{"formula": "YbTe", "case": "(001) film, about 12 Å thick, with Zn for the outermost Yb", "xc": "PBEsol", "work function [eV]": 5.3}
{"formula": "Fe4Ni3", "sg": "C2/m", "case": "(110) surface, 7.9 Å film", "xc": "PBE", "work function [eV]": 4.6}
{"formula": "BiTaN2S", "sg": "P-6m2", "case": "Pb_Bi, substitution level 1/6", "xc": "r2SCAN", "density of states within about 0.4 eV of the Fermi level [states/eV per atom]": 0.168}
{"formula": "Cr2TiS4", "sg": "C2/m", "case": "(001) surface, 10.6 Å film", "xc": "PBEsol", "work function [eV]": 4.8}